| Crystal | Space group | Method | Volume [Å3/atom] |
|---|---|---|---|
| CuAsTe2 | Pnma | HSE06+D3 | 25.1 |